First-principles data

Within AM05, the rhombohedral BaBiO<sub>3</sub> (10-10) surface (7.1 Å thin film) (remark: doubtful: it includes the strain energy of another functional's geometry) is found to have an E<sub>surf</sub> of 0.7 J m⁻².
Within r²SCAN+rVV10, the monoclinic IrSi (100) surface in P2<sub>1</sub>/c (16.8 Å thin film) (remark: doubtful: it includes the strain energy of another functional's geometry) is found to have an E<sub>surf</sub> of 2.1 J m⁻².
Within HSE06, a neutral Br vacancy (VBr) (site 1 of 2) in rhombohedral KNaSr<sub>2</sub>Br<sub>6</sub> in R3 (30-site supercell) is found to have a calculated largest eigenvalue gap in the neighborhood of the Fermi level of 4.016 eV, a calculated energy gap between occupied and unoccupied states of 0.616 eV, a M<sub>tot</sub> per cell of 1 μB and a largest single-site spin moment (m<sub>max</sub>) of 0.053 μB.
Substitutional Cu on the Rh site (CuRh) (next to 3 Cr and 9 Rh) in hexagonal CrRh<sub>3</sub> in P-6m2 (substitution level 1/27) was studied in r2SCAN, where its density of electronic states g(E) within roughly 0.4 eV on either side of the Fermi level equals 1.078 states/eV per atom.